DFT results

Task: estimate the RPBE//rev-vdW-DF2 result for the reaction Ru(CH2CHCHCH2)(PhEt)* → Ru(PhEt)* + CH2CHCHCH2* on Ru(10-15) precovered with 5.9 NH per nm² (1.69 nm² cell, PhEt: ethylbenzene) (remark: the layer rearranges into a higher form than its reference, and a lower one may exist; the search may have missed a lower arrangement of the layer).
Answer: transition-state energy relative to the gas-phase reactant 0.62 eV